DFT results

* NiAl2 (Fm-3m, cubic): PBEsol energy of formation -0.44 eV/atom
* ThIr2Ge2 (I4/mmm, tetragonal): r2SCAN energy of formation -0.81 eV/atom
* BaScO2(OH) (Pm, monoclinic): r2SCAN energy of formation -2.82 eV/atom
* La2MnGaO6 (C2/m, monoclinic): r2SCAN energy of formation -2.96 eV/atom
* LiSrCuI4 (Pnma, orthorhombic): r2SCAN+rVV10 energy of formation -1.21 eV/atom
* Ca5P8 (C2/m, monoclinic): r2SCAN energy of formation -1.08 eV/atom
* SrMgHg2 (P4/mmm): r2SCAN energy of formation -0.40 eV/atom
* Be7NbO9F (C2, monoclinic): r2SCAN energy of formation -2.98 eV/atom
* half-Heusler TiNiSb: r2SCAN energy of formation -0.55 eV/atom
* GaPN2 (Cc, monoclinic): HSE06 energy of formation -0.39 eV/atom
* Ba2PI (R-3m): r2SCAN+rVV10 energy of formation -1.71 eV/atom
* LiTaS3 (C2/m): r2SCAN energy of formation -1.24 eV/atom
* Li2GeI4 (Imma, orthorhombic): r2SCAN energy of formation -0.90 eV/atom
* LiB2C2 (P-3m1, trigonal): r2SCAN+rVV10 energy of formation -0.04 eV/atom
* Na3InCl4 (R3m): r2SCAN energy of formation -1.73 eV/atom
* Y3MgAg4 (Im-3m, cubic): r2SCAN energy of formation -0.25 eV/atom
* NaSrNiGa (Cmcm): r2SCAN energy of formation -0.25 eV/atom
* Na8S3 (P-3m1): PBEsol energy of formation -0.83 eV/atom
* Cs2SnSb2 (Ibam, orthorhombic): r2SCAN energy of formation -0.53 eV/atom
* HgH2PO4 (P21/c): HSE06+D3 energy of formation -1.49 eV/atom
* Rb2Li2TiTe4 (P4_2/mcm, tetragonal): r2SCAN+rVV10 energy of formation -1.15 eV/atom
* KNbMoO6 (P1, triclinic): r2SCAN energy of formation -2.49 eV/atom
* Ca2Pd3Ge (R-3m, rhombohedral): r2SCAN energy of formation -0.81 eV/atom
* CsAg2PS4 (I-42m): r2SCAN+rVV10 energy of formation -0.57 eV/atom